Simulation summary

Formula  Case  Functional  Remark  Removal energy (at the easiest site found, with any ligands taken from the surface) [eV]
initially bare Si0.5Ge0.5(100), with buckled dimers (p(2×2)), after adsorbing 6.5 Br per nm²  removal of one surface atom as GeBr4(g), 1.23 nm² cell  rev-vdW-DF2//r²SCAN+rVV10  not checked against measurements; an upper bound; one random arrangement of the alloy  6.01
half-monolayer (2×1)-O structure on Mo(110), with O in threefold-coordinated hollows, after adsorbing F at an areal density of 14.3 × 10¹⁴ cm⁻²  removal of one surface atom as MoO2F2(g), simulation cell with a 1.12 nm² cross-section parallel to the surface  RPBE//r²SCAN+rVV10  not checked against measurements; a rebuilt layer, which a real surface needn't reach; an upper bound  1.33
hydroxylated anatase TiO2(001), with 4.7 terminal OH per nm², after adsorbing 6.2 HF per nm²  removal of one surface atom as TiF4(g), 1.28 nm² cell  HSE06//r²SCAN+rVV10  not checked against measurements; a rebuilt layer, which a real surface needn't reach; an upper bound  2.73
(001) surface of hydroxylated monoclinic HfO2, 7.6 bridging OH groups per nm², following adsorption of 5.7 HF per nm²  removal of one surface atom as HfF4(g), simulation cell with a 1.05 nm² cross-section parallel to the surface  r²SCAN+rVV10  not checked against measurements; a rebuilt layer, which a real surface needn't reach; an upper bound  7.56
reconstructed hydroxylated hexagonal La2O3(0001) with OH groups after adsorption of 3.3 HF/nm²  removal of one surface atom as H2O(g), simulation cell with a 1.20 nm² cross-section parallel to the surface  RPBE//r²SCAN+rVV10  not checked against measurements; a rebuilt layer, which a real surface needn't reach; an upper bound  0.71
4H-SiC(0001), with one OH on each top Si atom, after replacing 6.1 OH per nm² by Cl  removal of one surface atom as CCl4(g), 0.98 nm² cell  HSE06//r²SCAN+rVV10  not checked against measurements; an upper bound; on the hexagonally stacked one of this polytype's two terraces; the starting surface has a lower form  13.03
fluorinated (001) surface of monoclinic ZrO2, with 7.5 bridging F per nm², after adsorbing 7.5 HF per nm²  removal of one surface atom as H2O(g), simulation cell with a 1.07 nm² cross-section parallel to the surface  rev-vdW-DF2//r²SCAN+rVV10  not checked against measurements; a rebuilt layer, which a real surface needn't reach; an upper bound  0.95
AlN(10-10), with one F on each top Al and one H on each top N, after replacing 2.2 N per nm² by 3 F each  removal of one surface atom as AlF3(g), 0.93 nm² cell  rev-vdW-DF2//r²SCAN+rVV10  not checked against measurements; a rebuilt layer, which a real surface needn't reach; an upper bound  2.11
α-cristobalite SiO2(101) with 4.9 single silanols per nm², after adsorbing 4.9 HCl per nm²  removal of one surface atom as H2O(g), 1.63 nm² cell  r²SCAN+rVV10  not checked against measurements; an upper bound  0.97
Si(100)(2×1)-H (one H atop each dimer atom) with 6.8 Cl per nm² substituted for H  removal of one surface atom as SiCl2(g), simulation cell with a 1.18 nm² cross-section parallel to the surface  rev-vdW-DF2//r²SCAN+rVV10  not checked against measurements; an upper bound  4.84
initially bare Al(111), after adsorbing 3.6 I per nm²  removal of one surface atom as AlI(g), 0.83 nm² cell  r²SCAN+rVV10  not checked against measurements; an upper bound  2.93
O adsorbed on clean Ru(0001), coverage 23.8 nm⁻²  removal of one surface atom as RuO(g), simulation cell with a 0.76 nm² cross-section parallel to the surface  r²SCAN+rVV10  not checked against measurements; a rebuilt layer, which a real surface needn't reach; an upper bound; r2SCAN+rVV10's magnetism here may be an artefact  6.02